First-principles data

ordered Si$_{0.5}$Ge$_{0.5}$O$_{2}$ (#82); HSE06 (remark: doubtful: it includes the strain energy of another functional's geometry); SiO$_{2}$–GeO$_{2}$ mixing energy (I$\bar{4}$2d endmembers as reference) 9.624 meV atom⁻¹
ordered Si$_{0.75}$Ge$_{0.25}$O$_{2}$ (#81); HSE06 (remark: doubtful: it includes the strain energy of another functional's geometry); SiO$_{2}$–GeO$_{2}$ mixing energy (I$\bar{4}$2d endmembers as reference) 9.388 meV atom⁻¹